First-principles data

HSE06 ΔSCF on r2SCAN+rVV10 geometries predicts that a Hf atom (in C5H6HfO; bonded to O and 5 C, and to 3 O of the surface) of the adsorbed product of the step (O)2Hf(C5H5)(NMe2)* + H2O → (O)2Hf(C5H5)(OH)* + HNMe2 (earlier: HfCp(NMe2)3 binds at O-H and loses NMe2 as HNMe2, then the grafted group loses NMe2 as HNMe2 to another O-H) on hydroxylated monoclinic HfO2(-111), with 2.3 terminal OH and 2.3 bridging OH per nm² (coverage 0.76 per nm²) (remark: its lab check passed, but had no case like this; its calibration, in a metal, may not carry over; the product may have lower forms; less sure for a transition metal in a compound) has a binding energy E$_b$ of the hafnium 4f7/2 level with respect to the vacuum level of the surface without adsorbates (calibrated to one measured line) of 21.10 eV.